Calculated properties

When bismuth on the sulfur site (Bi_S) in Cu₂HgSiS₂Te₂ (No. 5) (substitution level 1/8) is calculated with DFT-PBEsol, the calculated electronic gap between occupied and empty levels is 0.000 eV. We ran DFT (LDA) on Pb substituting for Sn in chalcopyrite CdSnAs2 (I-42d) (1 in 8) and found that its calculated electronic gap between occupied and empty levels is 0.000 eV. We ran DFT-HSE06 on a neutral tin interstitial (Snᵢ) in Sn₂GeSi₉ (No. 1) (24-atom host supercell) and found that its calculated electronic gap between occupied and empty levels is 0.000 eV. We ran GAM on a neutral gold antisite on the antimony site (Au_Sb) in Ba₂AuSb (No. 225) (32-atom host supercell) and found that its calculated electronic gap between occupied and empty levels is 0.000 eV. We ran r²SCAN+D3(BJ)-ATM+SOC on P substituting for S (site 1 of 3) in MoSTe (P3m1) (1 in 12) and found that its calculated electronic gap between occupied and empty levels is 0.000 eV. When a neutral titanium antisite on the iron site (Ti_Fe) in Ti₂Fe₂Rh₂GaAl (No. 115) (32-atom host supercell) is calculated with DFT-PBEsol (remark: doubtful: the moment doesn't fit the electron count, so bands are partly filled on this k-mesh), the calculated electronic gap between occupied and empty levels is 0.000 eV. We ran HSE06+D3(BJ) on tin on the phosphorus site (Sn_P) in HgAsP (No. 156) (substitution level 1/9) and found that its calculated electronic gap between occupied and empty levels is 0.000 eV. When arsenic on the oxygen site (As_O) in spinel zinc gallate (No. 227) (substitution level 1/16) is calculated with DFT-PBEsol, the calculated electronic gap between occupied and empty levels is 0.000 eV.